Computed values

beryllium mercury selenide (BeHg4Se5) in I-4, +1% biaxial strain in the (001) plane by PET-OMAD-S (machine-learned potential) => lowest optical-branch frequency at the BZ center (negative for an imaginary mode) 24.42 1/cm
In2BiSbSe4 in P2/m by DFT (LDA) => lowest optical-branch frequency at the BZ center (negative for an imaginary mode) 46.40 1/cm